First-principles data

GGA-PBEsol gives NaRhS2 (R-3m) a harmonic mean of the directional hole effective masses of 1.343 m_0, a G_VRH of 36.21 GPa, a polycrystalline Young's modulus (Hill) of 93.10 GPa, an elastic stiffness coefficient c11 of 164.6 GPa and an elastic stiffness coefficient c12 of 56.08 GPa.
rev-vdW-DF2 predicts that monoclinic InAl3TeSe3 (Cm) has a harmonic mean of the directional hole effective masses of 0.344 m_0.
r²SCAN gives Na2Li2SrP2 (R-3m) (remark: doubtful) a harmonic mean of the directional hole effective masses of 0.489 m_0.
DFT-LDA predicts that trigonal Bi2STeF2 (P3m1) has a harmonic mean of the directional hole effective masses of 0.560 m_0.
DFT-LDA gives cubic ordered Cs0.5K0.5Br (Fm-3m) a harmonic mean of the directional hole effective masses of 0.981 m_0, a G_VRH of 9.38 GPa, a polycrystalline Young's modulus (Hill) of 24.68 GPa, an elastic stiffness coefficient c11 of 42.30 GPa and an elastic stiffness coefficient c12 of 12.44 GPa.
HLE17 gives tetragonal Cd2GeS4 (I-4) a harmonic mean of the directional hole effective masses of 1.516 m_0.
GGA-PBEsol gives Cs4Au2SbAs (Amm2) a harmonic mean of the directional hole effective masses of 0.936 m_0, a G_VRH of 5.56 GPa, a polycrystalline Young's modulus (Hill) of 14.98 GPa, an isotropic Poisson ratio (VRH) of 0.346 and a longitudinal sound velocity v_l (polycrystalline) of 1.956 km/s.
MS2 predicts that monoclinic Mg2PbGeP2As2 (C2) has a harmonic mean of the directional hole effective masses of 0.232 m_0.
DFT-LDA predicts that orthorhombic Cu3Au3As2 (Fmmm) has a harmonic mean of the directional hole effective masses of 0.439 m_0.
r²SCAN predicts that trigonal ordered Cd0.125Zn0.875Te (P3m1) has a harmonic mean of the directional hole effective masses of 0.378 m_0.
GGA-PBEsol gives Cd2SbI (I-42d) (remark: doubtful) a harmonic mean of the directional hole effective masses of 0.593 m_0.
rVV10 gives monoclinic ordered Al0.25In0.75S2 (Cm) (remark: doubtful) a harmonic mean of the directional hole effective masses of 0.777 m_0.
HSE gives orthorhombic Cs2PtCl2Br2 (Pmm2) (remark: doubtful) a harmonic mean of the directional hole effective masses of 4.304 m_0.
TM predicts that orthorhombic KCaClBr2 (Cmcm) has a harmonic mean of the directional hole effective masses of 1.385 m_0.
r²SCAN predicts that trigonal Cd3Mg3S5Te (P3m1) has a harmonic mean of the directional hole effective masses of 0.350 m_0.
rVV10 gives orthorhombic K2Li4BiAs (Pmm2) (remark: doubtful: the gap is so narrow that the bands may be inverted) a harmonic mean of the directional hole effective masses of 0.178 m_0.
HSE gives cubic Mg6ZrO8 (Fm-3m) (remark: doubtful) a harmonic mean of the directional hole effective masses of 1.948 m_0.
DFT-LDA predicts that tetragonal BeZn3S4 (I-42m) has a harmonic mean of the directional hole effective masses of 0.409 m_0.
mBEEF predicts that monoclinic Ga2TaNbO8 (P2) (remark: doubtful) has a harmonic mean of the directional hole effective masses of 1.599 m_0.
optB88-vdW gives monoclinic YScSe2O6F2 (Pm) (remark: doubtful) a harmonic mean of the directional hole effective masses of 2.117 m_0.
TASK gives monoclinic MgAu2F8 (C2/m) (remark: doubtful) a harmonic mean of the directional hole effective masses of 4.930 m_0.
r2SCAN+rVV10 gives rhombohedral Y2Ga2AlN5 (R-3m) a harmonic mean of the directional hole effective masses of 0.503 m_0.
r²SCAN predicts that monoclinic Be2Zn2TeSe3 (C2) has a harmonic mean of the directional hole effective masses of 0.327 m_0, a frequency of the highest optical mode at Γ in the computed cell of 496.2 1/cm and a mixing energy relative to BeZnTe2 and BeZnSe2 in the I-42d structure of 20.06 meV per atom.
r²SCAN predicts that tetragonal Ti2N2S (I4/mmm) has a harmonic mean of the directional hole effective masses of 0.440 m_0.
GGA-PBEsol gives RbAuS2 (P4/mbm) (remark: doubtful) a harmonic mean of the directional hole effective masses of 7.204 m_0.
LAK predicts that orthorhombic YSc4AlN6 (Pmmm) has a harmonic mean of the directional hole effective masses of 0.374 m_0.
r2SCAN+D3(BJ) predicts that SP2O6F2 (P-3) has a harmonic mean of the directional hole effective masses of 4.310 m_0.
r²SCAN gives hexagonal NaBrF2 (P63/mmc) a harmonic mean of the directional hole effective masses of 1.321 m_0.
r2SCAN+D4 predicts that Cs2BaCl4 (I4/mmm) (remark: doubtful) has a harmonic mean of the directional hole effective masses of 3.267 m_0.
r²SCAN gives monoclinic BaAsPN4 (Cc) a harmonic mean of the directional hole effective masses of 2.392 m_0.
r²SCAN predicts that triclinic La5YSc2O12 (P1) (remark: doubtful) has a harmonic mean of the directional hole effective masses of 3.612 m_0.
DFT-LDA predicts that rhombohedral Tl2SrPbBr6 (R3) has a harmonic mean of the directional hole effective masses of 1.758 m_0 and a mixing energy relative to TlPbBr3 and TlSrBr3 in the R3c structure of 4.561 meV per atom.